First-principles data

Task: estimate the DFT-r2SCAN result for TlBS₃ [No. 14].
Answer: largest phonon frequency in the Brillouin zone 750 cm^-1, highest zone-center longitudinal optical phonon frequency 749 cm^-1, phonon band centre 289 cm^-1, Debye characteristic temperature from the first moment of the phonon spectrum 554 K, largest phonon band gap 99 cm^-1 and ZPVE 53.7 meV/atom